ωB97M-V//ωB97X-D3(BJ) predicts that the gas-phase dissociation AlMe2(CH2tBu)⁻ → AlMe2⁻ + CH2tBu (remark: not checked against measurements; the ion is at best metastable) has an energy of dissociation at 0 K of 2.44 eV. r²SCAN ΔSCF on r²SCAN+rVV10 geometries predicts that an F atom (bonded to 2 Al of the surface) of reacted PF5 (split into F4HOP (with OH from the slab, with no bond to the surface) and F (on Al)) on hydroxylated α-Al2O3(0001) (15.3 bridging OH/nm²) (θ = 0.73 nm⁻²) (remark: not checked against measurements; other products may be lower) has a F 1s binding energy shift relative to the average over inequivalent F atoms bonded to P in gas-phase PF5 of -5.33 eV, an initial-state part of the F 1s shift (relative to F bonded to P in gaseous PF5, the mean over its unlike such atoms) of -3.56 eV and a final-state (screening) part of the F 1s shift (relative to F bonded to P in gaseous PF5, the mean over its unlike such atoms) of -1.77 eV. r²SCAN+rVV10 gives a Si atom (in ISi; bonded to I, and to 3 Cu of the surface) of reacted SiI4 (split into ISi (on Cu) and 3 × I (on Cu)) on clean Cu(111) (θ = 1.14 nm⁻²) (remark: other products may be lower) an interatomic distance between bonded Si and I atoms of 2.44 Å, a Si–Cu bond length to the surface of 2.24 Å and a height above the topmost non-hydrogen atom of the adsorbate-free surface of 1.6 Å. HSE06 gives Sb on S's site in zinc-blende CdS (F-43m) (remark: a charge may not be stable; an unsure finite-size correction; not checked against measurements) a transition level ε(5+/3+) measured from the VBM of 0.11 eV and a transition level ε(5+/3+) measured down from the CBM of 2.00 eV. r2SCAN predicts that an O atom (bonded to 2 Ga and 1 Zn; to 1 In, 2 Ga and 1 Zn without the defect; 3.78 Å from the defect) at interstitial H (charge +1; as a hydroxyl; nearest metals In at 2.6 Å, In at 2.7 Å, In at 2.8 Å, Ga at 2.8 Å and In at 3.0 Å) in a-InGaZnO (In:Ga:Zn = 3:1:1) (remark: not checked against measurements; a learned potential made the glass; without the cell's charged background, about 0.2 eV higher per unit of positive charge; with the core hole its sign may differ) has an initial-state O 1s core-level binding energy shift relative to the O average in the defect-free film of 0.84 eV and an initial-state O 1s core-level binding energy shift relative to the same atom in the defect-free structure of -0.10 eV. ωB97X-D3(BJ) predicts that gaseous TiHF⁻ (doublet, anion of: fluorohydridotitanium) (remark: a ground state's spin is unsure) has a harmonic vibrational wavenumber (mode 1 of 3, in increasing order) of 298 cm⁻¹, a harmonic vibrational wavenumber (mode 2 of 3, in increasing order) of 587 cm⁻¹ and a harmonic vibrational wavenumber (mode 3 of 3, in increasing order) of 1376 cm⁻¹. rev-vdW-DF2//r²SCAN+rVV10 gives iPrOH adsorbed on amorphous HfO2 with 6.7 OH per nm² (coverage 0.84 per nm², intact) (remark: not checked against measurements; one small patch, and a learned potential made the glass) a ΔE_ads (negative means binding) of -1.06 eV. rev-vdW-DF2 predicts that Sc_Mo in the outermost atomic layer of Mo(110) has a perpendicular height of scandium measured from the outermost atoms of the clean surface of 0.37 Å, a displacement Δr of Sc from its nominal lattice site of 0.37 Å, a d_min(Sc–Mo) of 2.87 Å, a Bader net atomic charge Q(Sc) of 1.19 e and a maximum host-atom displacement Δr_max of 0.12 Å. rev-vdW-DF2 predicts that CH3C* → CH2C* + H* on Ir(211) (remark: this method missed its lab check) has an Ea from the adsorbed reactant of 0.59 eV. r²SCAN ΔSCF on r²SCAN+rVV10 geometries gives a surface Ru atom (bonded to H, 6 Al and 4 Ru; level with the adsorbate-free surface's top heavy atom; one of 2 alike) beside reacted GeH4 (split into GeH2 (on Ru) and 2 × H (on Ru)) on clean (110) surface of RuAl (θ = 1.00 nm⁻²) (remark: its lab check passed, but had no case like this; other products may be lower) a ΔBE(Ru 3d5/2) vs. the substrate peak of -0.02 eV, an initial-state contribution to the Ru 3d5/2 core-level shift relative to the substrate peak of 0.11 eV and a final-state (screening) contribution to the Ru 3d5/2 binding energy shift from the substrate line of -0.13 eV. HSE06 on r²SCAN+rVV10 geometries predicts that polar orthorhombic (Pca21) ZrO2 with Gd on 12.5% of the cation sites and Ta on 12.5% of the cation sites (stress-free, one quasi-random Zr24Gd4Ta4O64 cell, uniform polarization reversal through the tetragonal structure) (remark: 4f levels left out) has a theoretical electronic band gap (at the transition state) of 5.3 eV. ωB97M-V//ωB97X-D3(BJ) gives the gas-phase dissociation ZnMe2(NMe3)⁺ → ZnMe2⁺ + NMe3 (remark: not checked against measurements) an energy of dissociation at 0 K of 1.88 eV. r2SCAN gives the 11 O atoms (those within 4 Å of the defect) at an O vacancy holding one H (charge +1; as H on metal; the missing O was bonded to 3 In; nearest metals In at 2.1 Å, In at 2.2 Å, In at 2.9 Å, In at 3.5 Å and Zn at 3.6 Å) in amorphous In-Zn oxide (In:Zn = 1:5) (remark: not checked against measurements; a learned potential made the glass; without the cell's charged background, about 0.2 eV higher per unit of positive charge) a mean O 1s binding energy shift in the initial-state approximation, relative to the same atoms without the defect of 0.12 eV. scalar-relativistic CCSD(T) gives an isolated neutral Br–Sb atom pair (lowest-energy state found, separate α and β spatial orbitals) (remark: unlike r2SCAN's) a net number of unpaired spins at a separation of 0.6 Å of 2. LAK on r²SCAN geometries predicts that an O atom (bonded to 2 In, 1 Ga and 1 Zn at 1.83 to 2.43 Å) in a-InGaZnO (In:Ga:Zn = 5:1:6) (quenched sample no. 2, free of defects) (remark: such values missed their lab check; a learned potential made the glass) has a ¹⁷O QCC (C_Q) of 3.31 MHz. scalar-relativistic r²SCAN predicts that an isolated neutral Sr–Hf atom pair (energetically most favorable electronic state identified) has a HOMO eigenvalue at an interatomic distance of 1.4 Å of -3.66 eV, a HOMO eigenvalue at an interatomic distance of 1.5 Å of -3.16 eV, a HOMO eigenvalue at an interatomic distance of 1.6 Å of -2.81 eV, a HOMO eigenvalue at an interatomic distance of 1.8 Å of -2.45 eV, a HOMO eigenvalue at an interatomic distance of 2 Å of -2.85 eV and a HOMO eigenvalue at an interatomic distance of 2.2 Å of -2.85 eV. ωB97M-V//ωB97X-D3(BJ) gives the gas-phase dissociation IrF3Cl⁻ → IrF3 + Cl⁻ (remark: not checked against measurements) an energy of dissociation at 0 K of 3.67 eV. r²SCAN+rVV10 gives the reaction SiMe3Cl → SiMe3* + Cl* (dissociative adsorption) on bare TiN(100) (1.16 nm² cell) (remark: this method missed its lab check on barriers; its electronic state is in doubt) an activation barrier from the adsorbed state of 0.86 eV, a transition-state energy relative to the separated reactants of 0.16 eV, an activation energy for the back reaction of 1.14 eV and an Ea,overall (largest energy increase from any state to a later one) of 0.86 eV. rev-vdW-DF2 gives the transition state of nitrogen in-diffusion at the (111) surface of aluminum (N coverage 2.0 atoms/nm², between the most stable surface site and the most stable subsurface site up to 2.15 Å deep) a maximum host-atom displacement Δr_max of 0.65 Å and a strain energy in the host matrix of 0.55 eV. HSE06 gives Mo_Si in tetragonal GeSi3 (P-4m2) (ordered alloy, Wyckoff position 1c with 4 Si neighbors at an average distance of 2.36 Å, chemical potentials of the pure elements) (remark: a hybrid suits this metal reservoir poorly; not checked against measurements) an energy of defect formation with the Fermi level at the gap centre of 2.92 eV, a lowest-formation-energy charge state at midgap of 0.00 e, a ΔEf(q = 0) with the Fermi energy at the VBM of 2.92 eV and a ΔEf(q = -1) with the Fermi energy at the VBM of 3.79 eV. DD-RSH-CAM gives F_i in cubic Sc2O3 (Ia-3) (remark: a lower state may be missing; the host's gap may be too wide; the guest may have taken a host atom's site; this method missed its lab check) a transition level ε(3+/2+) measured from the VBM of 1.10 eV, a transition level ε(3+/2+) measured down from the CBM of 6.18 eV, a transition level ε(2+/+) measured from the VBM of 1.62 eV, a transition level ε(2+/+) measured down from the CBM of 5.66 eV, a transition level ε(+/-) measured from the VBM of 2.39 eV and a transition level ε(+/-) measured down from the CBM of 4.88 eV. HSE06 ΔSCF on r²SCAN+rVV10 geometries predicts that an O atom (in OH; bonded to H, and to Si of the surface) of reacted atomic O (turned into OH (with H from the slab, on Si)) on α-cristobalite SiO2(101) with 4.9 Si-H per nm² (θ = 0.61 nm⁻²) (remark: not checked against measurements; other products may be lower) has a XPS chemical shift of O 1s vs. O bonded to 2 H in H2O(g) of -1.39 eV. HISS predicts that an O vacancy near the interface of amorphous SiO2 on amorphous InGaZnO4 (4.3 Å into the amorphous InGaZnO4 from interface 2, at a site bonded to 4 Zn) (remark: one site in one model; a nearby site is lower; a lower state of another sort isn't counted; includes a wider rearrangement of the stack; not converged with the cell's size; a lower structure may be missing; the same calculation in HSE06 missed its lab check) has an effective correlation energy U for defect charge q = +1 of -0.71 eV. ωB97M-V//ωB97X-D3(BJ) gives the gas-phase reaction e + MoF3Cl3 → MoF2Cl3 + F⁺ + 2e (remark: not checked against measurements) a 0 K thermochemical limit for the reaction of 20.20 eV.